Calculated properties

Calculations on Ga on Al's site next to N on O's site in α-Al2O3 in R-3c (in its lowest form at each charge) with DD-r2SCAN (remark: the supercell may bias an open shell's anisotropy; not checked against measurements) yield a biaxial strain coefficient of the formation energy, (001) plane, tensile strain positive, charge state q = 0 of -148 meV/%, a strain derivative of the defect formation energy for uniaxial stress along [100] (tensile strain positive), charge state 0, minimum over defect orientations of -79 meV/% and a maximum ∂E_form/∂ε over orientations, uniaxial tension along [100] with lateral relaxation, charge state 0 of -34 meV/%.